At the r²SCAN level, V_Ge near the SiO2/Si0.5Ge0.5(001) interface with Si0.5Ge0.5 coherently strained to Si (3.3 Å into the Si0.5Ge0.5 from interface 2, site bonded to 2 Ge and 2 Si, Fermi level set to the Si0.5Ge0.5 valence-band maximum, relative to Ge) (remark: one site in one model; not checked against measurements) shows a defect formation energy in charge state 0 of 3.47 eV.
At the DLPNO-CCSD(T)/CBS//B3LYP-D4 plus ωB97M-V/SMD solvation level, the aqueous oxidation of the Si-H bond of SiH(OH)2-H by HO2⁻ (3 further explicit waters, etchant at 1 mol/L, multistep oxidation) (remark: this method missed its lab check) shows a G(reactant complex) − G(separated reactants) at 25 °C of -11.7 kJ mol⁻¹, a ΔG‡(TS1) vs. separated reactants (Si–O formation, 25 °C) of 23.7 kJ mol⁻¹, a free energy ΔG of the reaction intermediate referenced to infinitely separated reactants (adduct, 25 °C) of 0.3 kJ mol⁻¹, a ΔG‡ of TS2 for H transfer with O–H formation, Si–H cleavage and O–O cleavage at 25 °C, measured from the separated reactants of 39.8 kJ mol⁻¹ and a G(product complex) − G(separated reactants) at 25 °C of -461.2 kJ mol⁻¹.
According to RPBE//r2SCAN+rVV10, the reaction 1/2 I2(g) → I(surface) on originally adsorbate-free Ge(100) with buckled dimer rows in p(2×2) order, with 4.7 I nm⁻² added by adsorption (A = 1.28 nm² per surface cell) (remark: r2SCAN+rVV10 missed its lab check on metals) has a ΔEr averaged over coverage from 0 to this value of -1.07 eV and a coverage-averaged reaction energy, 3.1 nm⁻² → this coverage of -0.89 eV.
According to r2SCAN molecular dynamics, one impact of a neutral 25 eV Ar atom on (100) surface of silicon, initially bare with p(2×2) buckled dimers, after addition of 13.5 fluorine atoms per square nanometer (incident along the normal, aimed at a point 0.1 Å from the highest atom, which is F, on a line that passes 0.10 Å from F 1.0 Å above the top and 1.01 Å from Si 0.2 Å below the top, slab at 0 K, at the moment of the greatest force on the projectile) (remark: one trajectory, not a mean) has a net force on the projectile of 29.6 eV/Å, a distance between the projectile and the nearest F atom of 1.54 angstrom and an instantaneous projectile kinetic energy of 10.92 eV.
At the DD-PBE0 on HSE06 geometries level, the complex formed by a H interstitial defect and substitutional Sc on the Al site in AlN (charge 0, spin 1/2, about Cs symmetry, nucleus: Al with 4 N at 1.88 to 1.90 Å, 3.95 Å from the atom with the most spin, mean of 2 alike) (remark: this charge is never the stable one) shows a quadrupole coupling constant CQ(²⁷Al) of 1.66 MHz and an integrated spin magnetization in the atom's Voronoi volume of 0.011 electrons.
At the r2SCAN + Boltzmann transport with a constant mean free path level, Sn5Li2 (#127) (crystal structure from r2SCAN) (remark: not checked against measurements) shows a three-axis average of the transverse orbital MR at a field-mean free path product of 100 T nm of 7.5 %, a three-axis average of the transverse orbital MR at a field-mean free path product of 1000 T nm of 110 %, a relative resistivity change from orbital motion in a longitudinal magnetic field, averaged over three axes at Bℓ = 100 T nm of 3.7 % and a relative resistivity change from orbital motion in a longitudinal magnetic field, averaged over three axes at Bℓ = 1000 T nm of 46 %.
According to PBEsol ΔSCF on r2SCAN+rVV10 geometries, a surface Zn atom (bonded to 2 F and O, and to Cl of the adsorbate; 1.3 Å below the adsorbate-free surface's top heavy atom) beside reacted HCl (split into Cl (on Zn) and H (on O)) on fluorinated wurtzite ZnO(10-10) slab, 11.9 F per nm² (adsorbed at a surface density of 0.75 × 10¹⁴ per cm²) (remark: its lab check passed, but had no case like this; the surface is metastable, as it has a lower form; other products may be lower) has a Zn 2p3/2 binding energy shift relative to the substrate peak of 0.89 eV.
According to HSE, an O vacancy near the interface of ZrO2/SiO2 on the (001) surface of Si (2.3 Å into amorphous SiO2 from interface 3 (second SiO2/ZrO2 interface), site bonded to 2 Si) (remark: one site in one model; includes a wider rearrangement of the stack; not converged with the cell's size; this method missed its lab check) has a defect effective U parameter centered on charge state +1 of -1.95 eV.